{"formula": "the aqueous cleavage of the Si-Ge bond of SiH2(GeH3)-GeH3 (a cluster model of SiGe) by F⁻", "case": "3 further explicit waters, etchant at 1 mol/L, associative path", "xc": "ωB97M-V/SMD//B3LYP-D4", "remark": "this method missed its lab check", "electronic energy of the post-reactive complex measured from the reactants at infinite separation [kJ/mol]": -74.1}